Simulation summary

compound, symmetry, case, functional, result
CdHgZn3S5, No. 44, -, PET-OMAD-S (machine-learned potential), bulk modulus K 69 GPa
AlBN2, No. 160, sheared by +1.5% between the [1-100] and [0001] axes, PBEsol on HSE06 bands + spin-orbit coupling, isotropically averaged electron mobility μe at 300 K 258.3 cm²/Vs
ordered Ti4Zn0.5Cd0.5, No. 65, -, DFT-r2SCAN, "density of states N(E) averaged over approximately EF ± 0.4 eV 1.153 states/eV per atom; highest Γ-point phonon frequency of the simulation cell 273.7 cm-1; E_mix (ref. Ti4Zn and Ti4Cd, both I4/mmm) 16.23 meV/atom"
Hf4AlC2Te, P-6m2, -, DFT-PBEsol, electron-phonon resistivity at 300 K 17.1 μΩ·cm
Au3P2, P-4m2, -, HSEsol, density of states N(E) averaged over approximately EF ± 0.2 eV 0.320 states/eV per atom
LiCa2AgBr6, R3, -, DFT-r2SCAN, density ρ 3.872 g/cm³; mean nearest-neighbour (NN) spacing 2.785 Å; a-axis length 7.137 Å; cell parameter along the c axis 19.67 Å; average Br-site bond length (4 nearest neighbors) 2.875 Å
Na2YAsO4, No. 10, -, vdW-DF2, calculated band gap 1.70 eV
NbVW2, No. 225, -, DFT (LDA), bulk modulus K 266 GPa